r2SCAN gives the (11-20) surface of In2PAs [R3m] (10.6 Å film) an average nearest-neighbor distance of 2.571 Å, a z_max − z_min of the slab's atomic positions of 9.180 Å and a shortest interatomic distance d_min of 2.508 Å. PBE+D3(BJ) gives a neutral Sb vacancy (next to 3 Al and 1 Ga) in GaAlSb2 [R3m] (28-atom cell) a computed largest energy gap near the Fermi level of 0.373 eV and a computed energy gap between occupied and unoccupied states of 0.000 eV. r2SCAN predicts that the (11-20) surface of Ti2VCN2 [P3m1] (8.9 Å film) has an electronic density of states near the Fermi level (within about 0.2 eV) of 0.391 states/eV per atom. vdW-DF gives the (11-20) face of sodium yttrium fluoride (NaYF4) [No. 166] (t_film = 3.8 Å) an ionization energy of 8.26 eV.